Computed values

hydroxylated m-HfO₂(1̄11) surface (OH coverage: 2.3 nm⁻² terminal, 2.3 nm⁻² bridging), band of the symmetric C-H stretch of CH3 bonded to C (mixed with the symmetric C-H stretch of CH2 bonded to two C; one mode per cell) at the reacting site after the step O-H* + Si(nPr)Cl3 → O-Si(nPr)Cl2* + HCl, cell area 1.3 nm² by r²SCAN+rVV10 (remark: the product may have lower forms) => mean bond length ⟨r⟩ of the stretching bonds 1.094 Å, k∥ (Cartesian, interatomic, along the bond) 29.6 eV/Å², participation of the named motion in the band 76 %
beta-Si₃N₄, Mg–Si defect pair (Mg_{Si}–Si_{N}), charge +3, on the N site with 3 Si at 1.73 to 1.74 Å, atom: N with 4 Si at 1.84 to 1.90 Å, 4.5 Å from the defect by r2SCAN (remark: the vacancy's electrons may be shared out unevenly) => QTAIM atomic charge of N in the ground state -2.34 e, N Bader charge variation ΔQ with respect to the perfect lattice -0.03 e